First-principles data

the reaction Mo((CH3)3CN)2(N(CH3)2)2* → Mo((CH3)3CN)2(N(CH3)2)* + N(CH3)2* on Mo(321) precovered with 9.0 NH per nm², 1.67 nm² cell
functional: harmonic transition-state theory on r2SCAN+rVV10//rev-vdW-DF2
remark: the same calculation in rev-vdW-DF2 missed its lab check on clean surfaces' barriers; the layer rearranges into a higher form than its reference, and a lower one may exist; the search may have missed a lower arrangement of the layer; any barrier to entering the layer is left out; may be too fast, as any rise to the separated fragments isn't counted
decadic logarithm of the reactive sticking coefficient at 300 °C in the absence of blocking by the layer: 0.0